DFT results

c-silicon, interstitial Mn atom (Mn_i), charge +2, spin 5/2, about Td symmetry, nucleus: Mn with 10 Si at 2.48 to 2.77 Å, part of the defect and with the most spin
functional: HSE
Voronoi spin population of the atom: 4.186 electrons
site-projected net spin of s character (PAW sphere): 0.028 electrons
p-projected spin magnetization within the atom's PAW sphere: 0.030 electrons
d contribution to the site's PAW-sphere spin magnetisation: 4.012 electrons

4H-silicon carbide, P–N complex (PC–NC), 4H polytype, charge +1, spin 1/2, on the hexagonal site of C and the hexagonal site of C, about C1 symmetry, nucleus: Si with 3 C at 1.86 to 1.87 Å and 1 N at 1.88 Å, 3.14 Å from the atom with the most spin
functional: r2SCAN on HSE06 geometries
remark: sensitive to the k-mesh
Voronoi spin population of the atom: 0.020 electrons

m-hafnium oxide, interstitial Au atom (Au_i), charge 0, spin 1/2, about C1 symmetry, nucleus: Au with 3 O at 2.17 to 2.35 Å and 4 Hf at 2.59 to 2.81 Å, part of the defect and with the most spin
functional: HSE
remark: this charge is never the stable one
Voronoi spin population of the atom: 0.289 electrons
site-projected net spin of s character (PAW sphere): 0.232 electrons
p-projected spin magnetization within the atom's PAW sphere: 0.014 electrons
d contribution to the site's PAW-sphere spin magnetisation: 0.010 electrons

beta-silicon nitride, N self-interstitial (N_i), charge -2, spin 1/2, about C1 symmetry, nucleus: Si with 4 N at 1.70 to 1.76 Å, 2.89 Å from the atom with the most spin
functional: r2SCAN on HSE06 geometries
remark: this charge is never the stable one
Voronoi spin population of the atom: -0.001 electrons

quartz (silica) (#154), Sn–C complex (SnSi–CO), charge -1, spin 1/2, about C1 symmetry, nucleus: Si with 3 O at 1.62 to 1.65 Å and 1 C at 1.78 Å, 1.78 Å from the atom with the most spin
functional: HSE
Voronoi spin population of the atom: 0.039 electrons
site-projected net spin of s character (PAW sphere): -0.004 electrons
p-projected spin magnetization within the atom's PAW sphere: 0.001 electrons
d contribution to the site's PAW-sphere spin magnetisation: 0.014 electrons